| Formula | Space group | Case | Method | Result |
|---|---|---|---|---|
| PtAg$_2$Cu$_4$ | R3m | (11-20) face, 5.4 Å thick film | HSE | DOS within ~0.2 eV of E$_F$ 0.271 states/eV per atom |
| Mg$_4$SiGeO$_8$ | Pmc2$_1$ | - | SevenNet-0 (machine-learned potential) | polycrystalline transverse sound velocity 4.277 km s⁻¹; Debye temperature from elastic constants 636.2 K |
| K2PbSnAs2 | P3m1 | (11-20) surface, 6.3 Å film | HSE | theoretical band gap 0.9 eV |
| Ca2RuCuZn6 | C2/m | - | PET-OMat-S (machine-learned potential) | atomic volume 21 Å³ per atom |